In the lab, NbC (Fm-3m) shows a mean surface energy of 2.35 J/m². We ran DFT (PBEsol) on the (001) facet of cubic niobium carbide (11.1 Å film) and found that its surface energy is 1.71 J/m².

When a neutral missing N atom (v_N) (next to 3 Ge and 1 Sn) in SnGe4SiN8 (C2/m, #12) (28-atom cell) is calculated with DFT (PBE), the average outward displacement of the defect's nearest neighbors is -0.026 Å and the greatest distance moved by any host atom is 0.341 Å.

We ran PET-MAD-S 1.6 (machine-learned potential) on Zr3InN4 (Pm-3m, #221) and found that its G_Hill is 115.8 GPa, its isotropic Young's modulus in the Voigt–Reuss–Hill (VRH) scheme is 293.3 GPa, its highest Gamma-point phonon wavenumber of the calculated cell is 472.6 cm⁻¹, its energy relative to the composition-weighted average of InN and ZrN in their Fm-3m forms is 88.84 meV atom⁻¹, its Poisson's ratio (Voigt–Reuss–Hill average) is 0.267 and its longitudinal sound speed in the polycrystalline material is 6.975 km s⁻¹.

When an atomically thin sheet of As4P3I3 (Cm, #8) (1 layer) is calculated with HSEsol, the theoretical band gap is 0.68 eV.

When a thin film exposing the (11-20) face of tantalum nitride (about 7 Å thick) is calculated with r2SCAN meta-GGA, the work function is 4.59 eV.

When a Fe substitutional on Zr (Fe_Zr) in cubic perovskite barium zirconate (1 in 8) is calculated with DFT (PBE), the net spin magnetization integrated over the cell is 4 μB and the maximum local spin moment is 3.237 μB.

We ran DFT (PBEsol) on the (11-20) surface of Si2GeSn (R3m) (4.1 Å film, hydrogen-capped) (remark: doubtful: it includes the strain energy of another functional's geometry) and found that its surface energy γ relative to the bulk crystal and gas-phase H2 is 0.181 J/m².

When the (001) facet of C38-type manganese aluminum germanide (11.7 Å film) is calculated with DFT (PBEsol), the surface energy is 1.47 J/m².